Calculated properties

At the DFT-LDA level, Ca2IrZn6 [P-3m1, No. 164] (remark: doubtful) shows an average DOS within approximately ±0.2 eV of the Fermi level of 0.337 states/eV per atom.
According to WC, fluorite PuO2 (remark: doubtful) has an average DOS within approximately ±0.4 eV of the Fermi level of 1.092 states/eV per atom and a spin polarisation near the Fermi level of 100 %.
According to HSE06 hybrid DFT, CoRh3As4P4 [P1] has an absorption edge at α = 10 μm⁻¹ of 1.594 eV, a reflectance R at λ = 589 nm of 43.42 %, a refractive index at a wavelength of 589 nm of 4.632, an imaginary part of the refractive index at 589 nm of 1.014, a refractive index at a wavelength of 193 nm of 1.845 and an imaginary part of the refractive index at 193 nm of 2.519.
At the EAM (force field) level, the (0001) surface of Ni3Ti-type ZrPd3 (16.1 Å film) shows a specific surface energy of 1.58 J/m².
According to r2SCAN meta-GGA, the (100) surface of Hf2N2Se [Immm, No. 71] (7.1 Å film) has a calculated band gap of 1.80 eV.
At the r2SCAN meta-GGA level, the (100) surface of ThPt2 [I4/mmm, No. 139] (8.3 Å film) shows a mean NN distance of 2.843 angstrom, a slab thickness between the outermost nuclei of 6.246 angstrom and a shortest nearest-neighbor distance of 2.785 angstrom.
At the HSE06 hybrid DFT level, the (010) surface of Cs2CaClI3 [Immm] (9.1 Å film) shows a mean NN distance of 3.230 angstrom, a slab thickness between the outermost nuclei of 6.631 angstrom and a shortest nearest-neighbor distance of 2.706 angstrom.
At the DSH level, Ba3La4O9 [R3, No. 146] shows a calculated band gap of 5.59 eV.
At the r2SCAN meta-GGA level, the (101) surface of BaFe2Se4 [I4/m] (12.9 Å film) (remark: not the ground state; doubtful) shows a workfunction of 4.97 eV.
At the AM05 level, a neutral scandium-site vacancy (site 2 of 2) in YSc3Al2N6 [P2/m, No. 10] (24-atom cell, from the pure elements) (remark: doubtful: it includes the strain energy of another functional's geometry) shows a ΔE_f of 8.14 eV.
At the r2SCAN+rVV10 level, the (100) surface of Co2ZrGe2 [I4/mmm, No. 139] (3.8 Å film) shows a specific surface energy of 2.21 J/m².
At the r2SCAN meta-GGA level, the (110) surface of Au5CuBi4 [I4, No. 79] (12.1 Å film) shows a specific surface energy of 0.44 J/m².
At the r2SCAN+SOC level, SrGaSi [I41md] shows an average DOS within approximately ±0.4 eV of the Fermi level of 0.396 states/eV per atom.
At the HSE06 hybrid DFT level, the (110) surface of Ni8P [I4/mmm, No. 139] (10.3 Å film) (remark: doubtful: it includes the strain energy of another functional's geometry) shows a specific surface energy of 2.05 J/m².
At the MEAM (force field) level, Mn3Fe2Co2 [R-3m, No. 166] (remark: without LO-TO splitting) shows an ω_max(Γ) of 252 cm^-1.
According to DFT (PBEsol), BaIn2Ga [Amm2, No. 38] has a lowest ω_opt(Γ) (< 0 if imaginary) of 41.65 cm^-1.
According to HSE06 hybrid DFT, a niobium dopant on a cobalt site in CsCl-type CoSi (25% Nb) (remark: doubtful) has a net spin magnetisation per cell of 1.779 μ_B and a maximum local spin moment of 0.974 μ_B.
According to HSE06 hybrid DFT, a cobalt dopant on a bismuth site in Bi2Se3O10 [C2/c, No. 15] (1 in 4) has a unit-cell parameter a of 15.95 angstrom, a cell length b of 7.921 angstrom, a unit-cell parameter c of 8.076 angstrom, a mean distance between the dopant and its 7 nearest neighbours of 2.302 angstrom and a volume change per atom of -0.557 %.
According to r2SCAN+SOC, Ag5Al [P-3m1, No. 164] has a calculated band gap of 0.00 eV.
According to DFT (PBEsol), FeRhPdZn [F-43m, No. 216] has a single-crystal elastic constant C12 of 196.5 GPa, a single-crystal elastic constant C44 of 108.9 GPa, a maximum local spin moment of 3.208 μ_B and a Poisson's ratio (Voigt–Reuss–Hill average) of 0.416.
At the DFT (PBEsol) level, MnFe4 [Fmmm, No. 69] shows a unit-cell parameter a of 2.772 angstrom, a cell length b of 3.924 angstrom, a unit-cell parameter c of 19.81 angstrom, a crystal density of 8.577 g/cm^3, a mean NN distance of 2.402 angstrom and a shortest nearest-neighbor distance of 2.402 angstrom.
According to r2SCAN+SOC, Hf4Bi5Sb3 [Fmm2, No. 42] (remark: doubtful) has an average DOS within approximately ±0.4 eV of the Fermi level of 0.339 states/eV per atom.
According to MS0, a chromium dopant on a platinum site in pyrochlore Bi2Pt2O7 (1 in 8) (remark: doubtful: the moment doesn't fit the electron count, so bands are partly filled on this k-mesh) has a net spin magnetisation per cell of 2.219 μ_B and a maximum local spin moment of 2.616 μ_B.
At the DFT (PBEsol) level, a copper dopant on a cobalt site in Co2AlSi2 [P-3m1, No. 164] (1 in 12) shows an average DOS within approximately ±0.4 eV of the Fermi level of 0.277 states/eV per atom.